Computed values

rev-vdW-DF2 predicts that CHCHO on the (0001) surface of ruthenium (remark: this method missed its lab check) has a formation energy relative to CH4(g), H2O(g) and H2(g) of 1.77 eV.